DFT results

Ba2Ni4InSn [P-3m1] was studied in r2SCAN, where its electrons per atom (filled shells, In 5p) equals 2.8, its band centre from the Fermi level (filled shells, In 5p) equals -2.51 eV, its electrons per atom (filled shells, Sn 5s) equals 1.5, its band centre from the Fermi level (filled shells, Sn 5s) equals -8.09 eV, its electrons per atom (filled shells, Sn 5p) equals 3.5 and its band centre from the Fermi level (filled shells, Sn 5p) equals -2.98 eV.
Within r2SCAN, tetragonal Mn2SrAsP [I4mm, no. 107] is found to have a gap slope with pressure of -44.7 meV/GPa, a computed gap slope with log volume of 2.36 eV, a computed least direct gap slope with log volume of 1.77 eV, a log moment slope with log volume of 0.40 and a hydrostatic bulk modulus of 52.9 GPa.
orthorhombic GaIn2Rh2 [Immm, no. 71] was studied in r2SCAN, where its computed band gap equals 0.00 eV.
Within r²SCAN+rVV10, orthorhombic CoSbSe3 [Pnma, no. 62] is found to have a field gradient Vzz (Co) of -2.18 ×10²¹ V/m², a field gradient's asymmetry (Co) of 0.26, a quadrupole coupling size (Co) of 22.1 MHz, a highest NQR line (Co) of 4.71 MHz, a field gradient Vzz (Sb) of -19.1 ×10²¹ V/m² and a field gradient's asymmetry (Sb) of 0.22.